DFT results

Calculations on the HCOOH adsorbate on Co(0001) with rev-vdW-DF2 yield a shortest O–Co bond length between adsorbate and surface of 2.05 Å, a largest O-C bond length inside the adsorbate of 1.31 Å, a d_C–H of the adsorbed species of 1.10 Å and a d_O–H of the adsorbed species of 1.02 Å.